Computed values

When tetragonal As$_{2}$CoRhSr in #119 is calculated with TM (remark: doubtful: it includes the strain energy of another functional's geometry), the formation enthalpy is -0.69 eV/atom.
When monoclinic GeSi$_{11}$ in #5 is calculated with DFT-LDA (remark: doubtful: it includes the strain energy of another functional's geometry), the formation enthalpy is 0.14 eV/atom.